| Formula | System | Functional | Remark | Result |
|---|---|---|---|---|
| surface reaction CH₃CH₂CHC_ads → CH₃CHCHC_ads + H_ads on single-crystal Ni(111) | - | harmonic transition-state theory on r2SCAN+rVV10//rev-vdW-DF2 | the same calculation in rev-vdW-DF2 missed its lab check on barriers | log10 k_fwd (s⁻¹) at 200 °C 5.3; log10 k_fwd (s⁻¹) at 300 °C 6.7; log10 k_fwd (s⁻¹) at 400 °C 7.6; common logarithm of the rate constant of the back reaction in s⁻¹ per site, at 300 °C and unit coverages 7.5 |
| reaction Mo((CH3)3CN)2(N(CH3)2)* → Mo((CH3)3CN)2* + N(CH3)2* on Si-terminated tetragonal MoSi2(112) | - | harmonic transition-state theory on optB88-vdW//rev-vdW-DF2 | the same calculation in rev-vdW-DF2 missed its lab check on barriers; the barrier may be too low, as DFT didn't follow the whole path | log10 k_fwd (s⁻¹) at 200 °C 9.9; log10 k_fwd (s⁻¹) at 300 °C 10.6; log10 k_fwd (s⁻¹) at 400 °C 11.0; common logarithm of the rate constant of the back reaction in s⁻¹ per site, at 300 °C and unit coverages 3.6 |
| the reaction Si(CH3)3(N(C(CH3)(NCH3))(CH3))* → Me-amd* + Si(CH3)3* on Ir(111) | Me-amd: N,N'-dimethylacetamidinate | harmonic transition-state theory on optB88-vdW//rev-vdW-DF2 | the same calculation in rev-vdW-DF2 missed its lab check on barriers | log10 k_fwd (s⁻¹) at 200 °C 4.9; log10 k_fwd (s⁻¹) at 300 °C 6.4; log10 k_fwd (s⁻¹) at 400 °C 7.5; common logarithm of the rate constant of the back reaction in s⁻¹ per site, at 300 °C and unit coverages -5.4; log10 of the fraction of gas-phase collisions with the surface that lead to reaction at 300 °C 0.0 |
| CHCHC* → CHC* + CH* on Mo(110) | - | harmonic transition-state theory on r2SCAN+rVV10//rev-vdW-DF2 | the same calculation in rev-vdW-DF2 missed its lab check on barriers | log10 k_fwd (s⁻¹) at 200 °C 9.4; log10 k_fwd (s⁻¹) at 300 °C 10.0; log10 k_fwd (s⁻¹) at 400 °C 10.4; common logarithm of the rate constant of the back reaction in s⁻¹ per site, at 300 °C and unit coverages 0.3 |
| cyclo[C(CHCH₂)CHCHCHCHCH](ads) + O(ads) → cyclo[C(CHCH)CHCHCHCHCH](ads) + OH(ads) on Ru(0001) | - | harmonic transition-state theory on RPBE//rev-vdW-DF2 | - | log10 of the site-normalized forward rate constant in s⁻¹ at unit coverages, 200 °C -1.8; log10 of the site-normalized forward rate constant in s⁻¹ at unit coverages, 300 °C 0.8; log10 of the site-normalized forward rate constant in s⁻¹ at unit coverages, 400 °C 2.6; common logarithm of the rate constant of the back reaction in s⁻¹ per site, at 300 °C and unit coverages 4.5 |
| HCO(ad) → CH(ad) + O(ad) on β-Mo₂N(001) (Mo/N-terminated) | - | harmonic transition-state theory on rev-vdW-DF2 | this method missed its lab check on barriers | log10 k_fwd (s⁻¹) at 200 °C 0.9; log10 k_fwd (s⁻¹) at 300 °C 3.1; log10 k_fwd (s⁻¹) at 400 °C 4.6; common logarithm of the rate constant of the back reaction in s⁻¹ per site, at 300 °C and unit coverages -6.1 |
| reaction TaN* → Ta* + N* on N-terminated ε-TaN(10-11) | - | harmonic transition-state theory on r2SCAN+rVV10//rev-vdW-DF2 | the same calculation in rev-vdW-DF2 missed its lab check on barriers; the barrier may be far too high, as the path may not begin at the reactant's lowest pose | log10 k_fwd (s⁻¹) at 200 °C -6.4; log10 k_fwd (s⁻¹) at 300 °C -3.0; log10 k_fwd (s⁻¹) at 400 °C -0.6; common logarithm of the rate constant of the back reaction in s⁻¹ per site, at 300 °C and unit coverages 8.9 |
| CH₃C(O)CHCCH₂(ads) → CH₃CO(ads) + CH₂CCH(ads) on IrSi(011) with Si termination, axes b < a < c | - | harmonic transition-state theory on rev-vdW-DF2 | this method missed its lab check on barriers | log10 k_fwd (s⁻¹) at 200 °C 3.7; log10 k_fwd (s⁻¹) at 300 °C 5.2; log10 k_fwd (s⁻¹) at 400 °C 6.2; common logarithm of the rate constant of the back reaction in s⁻¹ per site, at 300 °C and unit coverages 7.5; log10 of the fraction of gas-phase collisions with the surface that lead to reaction at 300 °C 0.0 |
| reaction Pt(acac)2* + H* → Pt(acac)* + Hacac* on Si-terminated PtSi(011) (axes b < a < c) | Hacac: acetylacetone (enol), acac: acetylacetonate | harmonic transition-state theory on rev-vdW-DF2 | this method missed its lab check on barriers; a much lower path may exist; DFT didn't follow the whole path | log10 of the site-normalized forward rate constant in s⁻¹ at unit coverages, 200 °C -1.0; log10 of the site-normalized forward rate constant in s⁻¹ at unit coverages, 300 °C 1.2; log10 of the site-normalized forward rate constant in s⁻¹ at unit coverages, 400 °C 2.7; common logarithm of the rate constant of the back reaction in s⁻¹ per site, at 300 °C and unit coverages -19.7 |
| dissociation of adsorbed Al(CH₃CH(CH₂)CH₃)Cl into adsorbed AlCl and CH₃CH(CH₂)CH₃ on Al-terminated Al₃Ta(110) | - | harmonic transition-state theory on rev-vdW-DF2 | this method missed its lab check on barriers; no saddle, and the path may rise further | log10 k_fwd (s⁻¹) at 200 °C 5.8; log10 k_fwd (s⁻¹) at 300 °C 6.9; log10 k_fwd (s⁻¹) at 400 °C 7.8; common logarithm of the rate constant of the back reaction in s⁻¹ per site, at 300 °C and unit coverages 12.6 |
| AlH₃Cl(a) → AlH₂Cl(a) + H(a) on CoAl(110)-Al/Co | - | harmonic transition-state theory on optB88-vdW//rev-vdW-DF2 | the same calculation in rev-vdW-DF2 missed its lab check on barriers; the barrier may be too low, as DFT didn't follow the whole path | log10 k_fwd (s⁻¹) at 200 °C 13.0; log10 k_fwd (s⁻¹) at 300 °C 13.0; log10 k_fwd (s⁻¹) at 400 °C 13.0; common logarithm of the rate constant of the back reaction in s⁻¹ per site, at 300 °C and unit coverages 5.6 |
| cleavage of iodine from surface-bound SiHI₂, with SiHI and I both staying adsorbed, on C54-TiSi₂(111) terminated by silicon | - | harmonic transition-state theory on r2SCAN+rVV10//rev-vdW-DF2 | the same calculation in rev-vdW-DF2 missed its lab check on barriers | log10 k_fwd (s⁻¹) at 200 °C 11.7; log10 k_fwd (s⁻¹) at 300 °C 11.8; log10 k_fwd (s⁻¹) at 400 °C 11.9; common logarithm of the rate constant of the back reaction in s⁻¹ per site, at 300 °C and unit coverages 9.1 |
| surface reaction CH₃CH₂CH₂_ads → CH₃CH₂CH_ads + H_ads on single-crystal Rh(111) | - | harmonic transition-state theory on rev-vdW-DF2 | this method missed its lab check on barriers | log10 k_fwd (s⁻¹) at 200 °C 11.2; log10 k_fwd (s⁻¹) at 300 °C 11.6; log10 k_fwd (s⁻¹) at 400 °C 11.8; common logarithm of the rate constant of the back reaction in s⁻¹ per site, at 300 °C and unit coverages 7.1 |
| the reaction Co(Me-amd)* → Co* + Me-amd* on Co/Si-terminated CoSi(100) | Me-amd: N,N'-dimethylacetamidinate | harmonic transition-state theory on RPBE//rev-vdW-DF2 | - | log10 k_fwd (s⁻¹) at 200 °C 6.9; log10 k_fwd (s⁻¹) at 300 °C 8.0; log10 k_fwd (s⁻¹) at 400 °C 8.7; common logarithm of the rate constant of the back reaction in s⁻¹ per site, at 300 °C and unit coverages 9.0 |
| reaction Ti(N(CH3)2)2(NH2)Cl* → Ti(N(CH3)2)2(NH2)* + Cl* on N/Ti-terminated TiN(100) | - | harmonic transition-state theory on r2SCAN+rVV10//rev-vdW-DF2 | the same calculation in rev-vdW-DF2 missed its lab check on barriers | log10 k_fwd (s⁻¹) at 200 °C 2.5; log10 k_fwd (s⁻¹) at 300 °C 4.7; log10 k_fwd (s⁻¹) at 400 °C 6.2 |
| breakdown of surface-bound Al(CH₃CH(CH₃)O)(CH₃)₂ into Al(CH₃)₂ and CH₃CH(CH₃)O adsorbates on the aluminum-terminated (110) face of γ-phase TiAl | - | harmonic transition-state theory on r2SCAN+rVV10//rev-vdW-DF2 | the same calculation in rev-vdW-DF2 missed its lab check on barriers; the slab's lower magnetic state isn't used | log10 k_fwd (s⁻¹) at 200 °C 3.8; log10 k_fwd (s⁻¹) at 300 °C 5.5; log10 k_fwd (s⁻¹) at 400 °C 6.7; common logarithm of the rate constant of the back reaction in s⁻¹ per site, at 300 °C and unit coverages 9.1; log10 of the fraction of gas-phase collisions with the surface that lead to reaction at 300 °C 0.0 |